First-principles data

crystal	space group	method	tuned share of exact exchange at short range [%]	spread of the Wannier function that it's tuned on [Å²]
trigonal Cu2B3N3I2	P321, No. 150	an optimally tuned hybrid (PBE-based)	28.8	0.55
beta-ZnB4O7	-	an optimally tuned hybrid (PBE-based)	34.4	0.76
tetragonal Cu3PS4	I-42m, No. 121	an optimally tuned hybrid (PBE-based)	23.8	3.24
KLiTe	P4/nmm	an optimally tuned hybrid (PBE-based)	46.5	2.93
tetragonal Ca4CdO5	I4/m, No. 87	an optimally tuned hybrid (PBE-based)	26.2	1.16
Ac3SbSe3	C2	an optimally tuned hybrid (PBE-based)	21.8	4.90
orthorhombic Zn4SiTe6	C222, No. 21	an optimally tuned hybrid (PBE-based)	32.7	3.28
orthorhombic Na2MoO4	Fddd, No. 70	an optimally tuned hybrid (PBE-based)	28.1	3.11